First-principles data

At the GGA-PBEsol level, trigonal GeSi5 (P-3m1, no. 164) shows a calculated band gap of 0.2 eV.

According to r²SCAN, rhombohedral Ti3MoSe6 (R-3, no. 148) has an E_f of -1.1 eV per atom.

According to OFR2, orthorhombic MgRuIn (Amm2, no. 38) (-1.2% isotropic strain within the (001) plane) (remark: doubtful: the average over energy may be far from the value at the Fermi level itself, and can even change the other way) has a near-Fermi-level density of states (DOS, window half-width ≈ 0.2 eV) of 0.414 states/eV per atom.

According to LDA, Zr3NbFe2 (P4/mmm) has a near-Fermi-level density of states (DOS, window half-width ≈ 0.2 eV) of 0.802 states/eV per atom.

At the r²SCAN level, orthorhombic V3GeN (Cmcm, no. 63) (+1.2% isotropic strain within the (001) plane) shows a cell length a of 3.066 Å, a cell parameter along the b axis of 10.15 Å, a unit-cell parameter c of 7.656 Å, a calculated density of 6.677 g/cm³, an average nearest-neighbour interatomic distance of 2.104 Å and a smallest first-neighbour distance of vanadium of 1.952 Å.

At the rev-vdW-DF2 level, monoclinic CrPTe3 (C2/m, no. 12) shows an E_f of 0.0 eV per atom.

According to r²SCAN, trigonal Tl2CuNiCl6 (P-3m1, no. 164) has a volume per atom of 24 Å³ per atom.

At the PET-MAD-S 1.6 (machine-learned potential) level, hexagonal Hf2VB6 (P6/mmm, no. 191) (remark: without LO-TO splitting) shows a highest phonon wavenumber at q = 0 (without LO–TO splitting) of 848 cm-1.